Computed values

Within ωB97M-V//ωB97X-D3(BJ), the gas-phase dissociative electron attachment e⁻ + SiHFBrI → SiFBrI + H⁻ (remark: not checked against measurements) is found to have a thermochemical threshold energy at 0 K of 3.06 eV.
Within B2GP-PLYP-D3(BJ)//ωB97X-D3(BJ), the reaction SiH2BrI(g) + e⁻ → SiHBrI(g) + H⁻(g) (remark: not checked against measurements) is found to have a thermochemical threshold energy at 0 K of 3.13 eV.
the gas-phase dissociative electron attachment e⁻ + Hthd → (CH3)3CC(O)CHC(OH)C(CH2)(CH3)2⁻ (rearranged) + H (parent molecule: 2,2,6,6-tetramethyl-3,5-heptanedione (enol)) was studied in ωB97M-V//ωB97X-D3(BJ) (remark: not checked against measurements), where its thermochemical threshold energy at 0 K equals 1.53 eV.
Within ωB97M-V//ωB97X-D3(BJ), the gas-phase dissociative ionization e⁻ + TiCpF3 → TiCpF2 + F⁺ + 2 e⁻ (remark: not checked against measurements) is found to have a thermochemical threshold energy at 0 K of 22.59 eV.
Within CCSD(T)//ωB97X-D3(BJ), the gas-phase dissociative ionization e⁻ + P(SiH3) → P⁺ + SiH3 + 2 e⁻ (remark: not checked against measurements) is found to have a thermochemical threshold energy at 0 K of 13.02 eV.
Within CCSD(T)//ωB97X-D3(BJ), the gas-phase dissociative electron attachment e⁻ + PtO(OH) → PtO + OH⁻ (remark: not checked against measurements; some of this molecule's thresholds have a large triples correction; spin-contaminated) is found to have a thermochemical threshold energy at 0 K of 1.69 eV.
the gas-phase dissociative electron attachment e⁻ + AlEtCl2 → AlEtCl⁻ + Cl was studied in ωB97M-V//ωB97X-D3(BJ) (remark: not checked against measurements), where its thermochemical threshold energy at 0 K equals 3.56 eV.
Within B2GP-PLYP-D3(BJ)//ωB97X-D3(BJ), the gas-phase ion-pair formation e⁻ + GaMe2(StBu) → GaMe(StBu)⁺ + CH3⁻ + e⁻ (remark: not checked against measurements) is found to have a thermochemical threshold energy at 0 K of 9.18 eV.
Within r²SCAN-D4//ωB97X-D3(BJ), the gas-phase ion-pair formation e⁻ + CF3NF2 → NF2CF2⁺ + F⁻ + e⁻ (parent molecule: pentafluoromethylamine) (remark: not checked against measurements) is found to have a thermochemical threshold energy at 0 K of 10.67 eV.
the gas-phase ion-pair dissociation e⁻ + SbHF → SbF⁺ + H⁻ + e⁻ was studied in ωB97M-V//ωB97X-D3(BJ) (remark: not checked against measurements), where its thermochemical threshold energy at 0 K equals 10.37 eV.
Within CCSD(T)//ωB97X-D3(BJ), the gas-phase dissociative ionization e⁻ + Rh(SiH3)(CO)2 → Rh(SiH3)(CO)⁺ + CO + 2 e⁻ (remark: not checked against measurements) is found to have a thermochemical threshold energy at 0 K of 9.40 eV.
the gas-phase dissociative ionization e⁻ + Ni(EtCp)F → Ni(EtCp) + F⁺ + 2 e⁻ was studied in PBE0-D3(BJ)//ωB97X-D3(BJ) (remark: not checked against measurements), where its thermochemical threshold energy at 0 K equals 22.66 eV.
Within r²SCAN-D4//ωB97X-D3(BJ), e + PtCl3 → Cl + PtCl2+ + 2e (dissociative ionization, gas phase) (remark: not checked against measurements) is found to have a thermochemical threshold energy at 0 K of 12.44 eV.
the gas-phase ion-pair dissociation e⁻ + SnClI3 → SnI3⁺ + Cl⁻ + e⁻ was studied in ωB97M-V//ωB97X-D3(BJ) (remark: not checked against measurements), where its thermochemical threshold energy at 0 K equals 7.57 eV.
Within ωB97M-V//ωB97X-D3(BJ), the gas-phase reaction e + TaCl4Br → TaCl3Br + Cl⁺ + 2e (remark: not checked against measurements) is found to have a thermochemical threshold energy at 0 K of 16.48 eV.
the gas-phase dissociative electron attachment e⁻ + InH2(hmds) → InH(hmds) + H⁻ (hmds: bis(trimethylsilyl)amido) was studied in PBE0-D3(BJ)//ωB97X-D3(BJ) (remark: not checked against measurements), where its thermochemical threshold energy at 0 K equals 2.25 eV.
the gas-phase ion-pair dissociation e⁻ + NbOF3 → NbF3⁺ + O⁻ + e⁻ was studied in PBE0-D3(BJ)//ωB97X-D3(BJ) (remark: not checked against measurements), where its thermochemical threshold energy at 0 K equals 14.52 eV.
the gas-phase ion-pair formation e⁻ + ZnMe(NEtMe) → Zn(NEtMe)⁺ + CH3⁻ + e⁻ was studied in CCSD(T)//ωB97X-D3(BJ) (remark: not checked against measurements), where its thermochemical threshold energy at 0 K equals 10.59 eV.
Within B2GP-PLYP-D3(BJ)//ωB97X-D3(BJ), the gas-phase dissociative electron attachment e⁻ + MoO2ClI → MoO2Cl + I⁻ (remark: not checked against measurements) is found to have a thermochemical threshold energy at 0 K of 0.24 eV.
Within ωB97M-V//ωB97X-D3(BJ), the gas-phase ion-pair formation e⁻ + Sn(CH2Ph)Cl3 → Sn(CH2Ph)Cl2⁺ + Cl⁻ + e⁻ (remark: not checked against measurements) is found to have a thermochemical threshold energy at 0 K of 7.59 eV.
the gas-phase dissociative electron attachment e⁻ + n-C5H12 → nPr⁻ + C2H5 (parent molecule: pentane) was studied in CCSD(T)//ωB97X-D3(BJ) (remark: not checked against measurements), where its thermochemical threshold energy at 0 K equals 3.75 eV.
Within ωB97M-V//ωB97X-D3(BJ), the gas-phase dissociative electron attachment e⁻ + Mo(EtCp)(CO)2 → Mo(CO)2⁻ + EtCp (remark: not checked against measurements) is found to have a thermochemical threshold energy at 0 K of 3.40 eV.
the gas-phase dissociative electron attachment e⁻ + Sn(vinyl)3 → Sn(vinyl)2⁻ + C2H3 was studied in ωB97M-V//ωB97X-D3(BJ) (remark: not checked against measurements), where its thermochemical threshold energy at 0 K equals 0.83 eV.
Within PBE0-D3(BJ)//ωB97X-D3(BJ), the Se⁺ + SiH3 + 2e⁻ product channel in the electron ionization of gas-phase Se(SiH3) (remark: not checked against measurements) is found to have a thermochemical threshold energy at 0 K of 12.90 eV.
the gas-phase dissociative ionization e⁻ + InH2Br → InH2⁺ + Br + 2 e⁻ was studied in PBE0-D3(BJ)//ωB97X-D3(BJ) (remark: not checked against measurements), where its thermochemical threshold energy at 0 K equals 10.36 eV.
Within ωB97M-V//ωB97X-D3(BJ), the gas-phase dissociative electron attachment e⁻ + HNC → CN⁻ + H (parent molecule: hydrogen isocyanide) (remark: not checked against measurements) is found to have a thermochemical threshold energy at 0 K of 0.94 eV.
the gas-phase reaction e + WH2Cl → WHCl + H⁺ + 2e was studied in r²SCAN-D4//ωB97X-D3(BJ) (remark: not checked against measurements), where its thermochemical threshold energy at 0 K equals 16.56 eV.
Within CCSD(T)//ωB97X-D3(BJ), gas-phase dissociative attachment (e + AsCl2(NCO) → NCO⁻ + AsCl2) (remark: not checked against measurements) is found to have a thermochemical threshold energy at 0 K of -0.29 eV.
Within B2GP-PLYP-D3(BJ)//ωB97X-D3(BJ), the gas-phase dissociative ionization e⁻ + SiH(NHtBu)2 → SiH(NHtBu)⁺ + NHtBu + 2 e⁻ (remark: not checked against measurements) is found to have a thermochemical threshold energy at 0 K of 10.32 eV.
Within B2GP-PLYP-D3(BJ)//ωB97X-D3(BJ), gas-phase dissociative attachment (e + CO(OH)2 → OH⁻ + HOCO) (parent molecule: carbonic acid) (remark: not checked against measurements) is found to have a thermochemical threshold energy at 0 K of 2.97 eV.
the gas-phase dissociative electron attachment e⁻ + Ir(OMe)2 → Ir(OMe)⁻ + OCH3 was studied in PBE0-D3(BJ)//ωB97X-D3(BJ) (remark: not checked against measurements; a ground state's spin is unsure), where its thermochemical threshold energy at 0 K equals 2.19 eV.
Within ωB97M-V//ωB97X-D3(BJ), the gas-phase dissociative ionization e⁻ + SiMe2(OSiMe3) → SiMe2 + OSiMe3⁺ (rearranged) + 2 e⁻ (remark: not checked against measurements) is found to have a thermochemical threshold energy at 0 K of 10.36 eV.